Simulation summary

With TM, we obtain for CSi3Sn (Cm) (remark: doubtful: it includes the strain energy of another functional's geometry) an energy relative to the composition-weighted average of Sn2Si3 and C2Si3 in their Cm forms of -4.676 meV per atom.
Calculations on Hf4PtZn (Cmmm) with r²SCAN+SOC yield a mean atomic volume of 19 A^3/atom.
With HSE06, we obtain for CdGaZn2 (P4/mmm) (on the lattice of AuZn2Ga) a calculated E_gap of 0.0 eV.
Calculations on Al3PdSc3Si2 (P-62m) with HSE06 (remark: doubtful: it includes the strain energy of another functional's geometry) yield a ΔE_f of -0.9 eV/atom.
With r²SCAN, we obtain for HfSeH2 (Pmn21) a lowest optical phonon frequency at Γ (imaginary shown as negative) of 81.22 cm^-1.
With HSE06, we obtain for Ru2CoNi2 (C2/m) (remark: doubtful: the cell isn't fully relaxed) a net magnetic moment μ of 0.9 Bohr magnetons per atom.
Calculations on Ba2AlNbO6 (barium aluminum niobate) (Fm-3m) with PBEsol yield a static ε_r of 26.
With HSE06+D3(BJ), we obtain for NbO10V3 (Pm) a calculated E_gap of 3.1 eV.
Calculations on RbKAg2Se2 (P4mm) with PBEsol yield an isotropic shear modulus μ (Hill approximation) of 13.26 GPa, an E_VRH of 34.22 GPa, a C11 of 55.72 GPa, a C12 of 9.96 GPa and a C13 of 19.70 GPa.
Calculations on LuZr3N4 (Pm-3m) with OFR2 yield a DOS within ~0.2 eV of E_F of 0.284 states/eV per atom.
With HSE06, we obtain for Mo2PtW (P42/mmc) a calculated E_gap of 0.0 eV.
Calculations on ErCoAg (Imma) (on the lattice of ErCoZn) with r²SCAN+SOC yield a net magnetic moment μ of 1.2 Bohr magnetons per atom.
Calculations on HgMg3S4 (P-4m2) with PET-OMAD-S (machine-learned potential) yield a lowest optical phonon frequency at Γ (imaginary shown as negative) of 36.34 cm^-1, an average κ_L at 300 K of 3.371 W/mK, a lattice contribution to the thermal conductivity normal to the c axis at 300 K of 4.469 W/mK, a lattice thermal conductivity parallel to c (300 K) of 1.176 W/mK and an orientation-averaged phonon thermal conductivity at 300 K for isotopically pure material of 3.444 W/mK.
Calculations on Rh2SSc2Te (P-4m2) with rev-vdW-DF2 yield a calculated E_gap of 0.0 eV.
Calculations on Li2Ba2PAs (P-6m2) with PET-OMat-S+D3(BJ) (machine-learned potential) yield a lowest optical phonon frequency at Γ (imaginary shown as negative) of 64.41 cm^-1, an average κ_L at 300 K of 2.354 W/mK, a lattice contribution to the thermal conductivity normal to the c axis at 300 K of 2.406 W/mK, a lattice thermal conductivity parallel to c (300 K) of 2.250 W/mK and an orientation-averaged phonon thermal conductivity at 300 K for isotopically pure material of 2.365 W/mK.
Calculations on NbRh2Ti5 (P-4m2) with PET-OMAD-S (machine-learned potential) yield a lowest optical phonon frequency at Γ (imaginary shown as negative) of 129.7 cm^-1.
With r²SCAN+D3(BJ), we obtain for HfPt3S3Se5 (Pm) (remark: without LO-TO splitting) a highest-frequency Γ mode without LO–TO splitting of 351 cm^-1.
Calculations on AuTa (P4/nmm) (+2.4% uniaxial strain along [100], other dimensions held) with r²SCAN (remark: without LO-TO splitting) yield a highest-frequency Γ mode without LO–TO splitting of 176 cm^-1.
Calculations on MoPd3 (R-3m) with SevenNet-l3i5 (machine-learned potential) (remark: without LO-TO splitting) yield a highest-frequency Γ mode without LO–TO splitting of 225 cm^-1.
Calculations on FeIrNiV (P-1) with r²SCAN (remark: doubtful) yield a lattice constant a of 3.650 angstrom, a b lattice parameter of 3.654 angstrom, a unit-cell parameter c of 3.723 angstrom, a volumetric mass density of 11.96 g/cm3, a mean nearest-neighbour (NN) spacing of 2.582 angstrom and an average distance between V and its 12 nearest neighbours of 2.599 angstrom.
With HSE12s+SOC, we obtain for Al3Mo2Ru (P63/mmc) a DOS within ~0.4 eV of E_F of 0.446 states/eV per atom.
Calculations on Cu3In (Pm-3m) (on the lattice of Ag3In) with HSEsol yield a DOS within ~0.2 eV of E_F of 0.254 states/eV per atom and a mean carrier speed at the Fermi energy of 13.60 10⁵ m/s.
With HSE06, we obtain for MgO2Zn (R3m) (-1.5% biaxial strain in the (0001) plane) a calculated E_gap of 3.2 eV. In the lab, Mg0.5Zn0.5O (alloy) shows a band gap of 4.5 eV (film, metastable solid solution).
With PET-MAD-S 1.6 (machine-learned potential), we obtain for MoRh2Zn (P4/mmm) (remark: without LO-TO splitting) a highest-frequency Γ mode without LO–TO splitting of 229 cm^-1.
Calculations on AgCu2Ga (P-6m2) with RPA@r²SCAN yield a ΔE_f of 0.0 eV/atom.
With r²SCAN+SOC, we obtain for CdGaInSe2Te2 (C2) (+1.2% uniaxial strain along [001]) a mean atomic volume of 32 A^3/atom.
Calculations on HfRh4Zr (F-43m) with PBEsol+DMFT yield a largest paramagnetic-state d-shell local moment at long times of 0.067 μ_B, a max. d-shell μ_inst of 1.261 μ_B and a quasiparticle mass renormalisation of 1.091.
With v2-sregTM, we obtain for primitive-mixed CuAu copper zinc tin sulphide (-3.6% biaxial strain in the (001) plane) a calculated minimum direct energy gap of 0.256 eV.
With r²SCAN, we obtain for TiNbAl6 (P4/mmm) a phonon-limited in-plane resistivity ρ_ab at 300 K of 16.75 μΩ cm, a c-axis resistivity due to electron-phonon scattering at 300 K of 21.16 μΩ cm, an EPC constant λ of 0.125 and an electron mean free path (EMFP) at 300 K of 16.23 nm.
With PET-MAD-S 1.6 (machine-learned potential), we obtain for Ag2Al2Cu3 (C2/m) a mean atomic volume of 14 A^3/atom.
Calculations on N3NbTa2 (P-62c) with LAK yield a mean atomic volume of 12 A^3/atom.
Calculations on C4PtSi4Sn (P3m1) with TM yield a DOS within ~0.2 eV of E_F of 0.167 states/eV per atom.